Simulation summary

According to ωB97X-D3(BJ), gaseous MoH(OH)I4 has a dipole moment of 1.89 D. According to GGA-PBEsol, tetragonal (P42/nmc) Hf0.5Zr0.5O2 with La on 12.5% of the cation sites and Mo on 6.25% of the cation sites (stress-free, one quasi-random Hf13Zr13La4Mo2O64 cell) (remark: not checked against measurements; the tetragonal cell is distorted, and is tetragonal only on average) has a mean optical permittivity of 5.40. According to HISS, Ga vacancy (V_Ga) near the heterojunction of pseudomorphic Al0.5Ga0.5N with GaN(0001) (depth 1.6 Å in Al0.5Ga0.5N from interface 1, GaN Ga-face (0001) contacting Al0.5Ga0.5N, bonded to 4 N) (remark: one site in one model; the defect moves or rebonds away from this site; a broken-symmetry spin state; the same calculation in HSE06 missed its lab check) has an effective correlation energy U (charge +2) of -0.93 eV and an effective correlation energy U (charge +1) of 1.01 eV. According to r²SCAN, non-polar orthorhombic (Pbcn) Hf0.5Zr0.5O2 with Ti on 12.5% of the cation sites (clamped to the polar phase's (001) plane at -2% biaxial strain, in its own lowest orientation, one quasi-random Hf14Zr14Ti4O64 cell) (remark: not checked against measurements) has a shortest edge of the pseudocubic cell of 4.909 Å, a middle edge of the pseudocubic cell of 5.161 Å and a longest edge of the pseudocubic cell of 5.693 Å.